Calculated properties

* ZrTi5Ga3 in #193: r²SCAN (remark: The state that began with all its spins parallel lies 24 meV per spin above this order in r2SCAN, which is far more than in the model. So its spins don't follow the model, and none of these values can be relied on) Curie–Weiss θ 122 K
* skutterudite CeOs4As12: r²SCAN V_zz at the Os nucleus 15.2 ×10²¹ V/m², asymmetry parameter of the electric field gradient at Os 0.00, magnitude of e²qQ/h at the Os site 316 MHz, max. NQR freq. (Os) 158 MHz
* LiNb3O8 in #63, Li vacancy: r²SCAN with HSE06 band edges N_unpaired (q = +3) 0.00, N_unpaired (q = +2) 1, N_unpaired (q = +1) 0.00, N_unpaired (q = -1) 0.00
* RhPt3 in #139: r²SCAN+SOC Rh orbital moment for magnetization along the c axis 0.023 μB, m_L(Rh) with spins along the a direction 0.038 μB
* Mg2P2Se6 in #12: r²SCAN+rVV10 rms atomic displacement of magnesium per Cartesian direction at 298 K 0.123 Å, rms atomic displacement of phosphorus per Cartesian direction at 298 K 0.096 Å, rms atomic displacement of selenium per Cartesian direction at 298 K 0.110 Å
* ordered Sn0.5Ge0.5Te in #62, free holes: HSE06+SOC maximum PF/τ at 300 K 7.6 ×10¹⁰ W/(m K² s), maximum PF/τ at 600 K 17 ×10¹⁰ W/(m K² s), maximum PF/τ at 900 K 26 ×10¹⁰ W/(m K² s)
* Rh2IrAl in #139, Mössbauer hyperfine parameters of 193Ir: r²SCAN Mössbauer quadrupole splitting of iridium -0.33 mm/s, V_zz at the Ir nucleus -2.16 ×10²¹ V/m², asymmetry parameter of the electric field gradient at Ir 0.00
* CuCr4RhSe8 in F-43m: r²SCAN V_zz at the Cu nucleus 0.00 ×10²¹ V/m², V_zz at the Cr nucleus -0.65 ×10²¹ V/m², magnitude of e²qQ/h at the Cr site 2.34 MHz, max. NQR freq. (Cr) 1.17 MHz, V_zz at the Rh nucleus 0.00 ×10²¹ V/m²
* BiScO3 in #15, free holes: HSE06+SOC maximum PF/τ at 300 K 11 ×10¹⁰ W/(m K² s), maximum PF/τ at 600 K 25 ×10¹⁰ W/(m K² s), maximum PF/τ at 900 K 32 ×10¹⁰ W/(m K² s)
* GaS in #187, free holes: r²SCAN+SOC maximum PF/τ at 900 K 30 ×10¹⁰ W/(m K² s)
* AlSb0.1875As0.8125–Al0.4375In0.5625As heterointerface, coherently strained to (001)-oriented AlSb0.1875As0.8125: HSE06+SOC conduction band discontinuity ΔE_c (positive if higher in Al0.4375In0.5625As) -0.247 eV
* Ba2FeInO5 in #36: r²SCAN+U rms atomic displacement of barium per Cartesian direction at 0 K 0.037 Å, rms atomic displacement of iron per Cartesian direction at 0 K 0.041 Å, rms atomic displacement of indium per Cartesian direction at 0 K 0.035 Å, rms atomic displacement of oxygen per Cartesian direction at 0 K 0.060 Å
* Sc4CoRh2In in #166: r²SCAN+SOC Rh orbital moment for magnetization along the c axis 0.025 μB, m_L(Rh) with spins along the a direction 0.025 μB
* Pd2AuBi2 in #71: r²SCAN V_zz at the Au nucleus 15.0 ×10²¹ V/m², asymmetry parameter of the electric field gradient at Au 0.09
* FeNi2AuN in #123: r²SCAN C66 73.8 GPa
* Fr2MnPo2 in Ibam: r²SCAN+SOC anisotropy constant K 0.23 MJ/m³, magneto-crystalline anisotropy energy E_MCA 0.34 meV per magnetic atom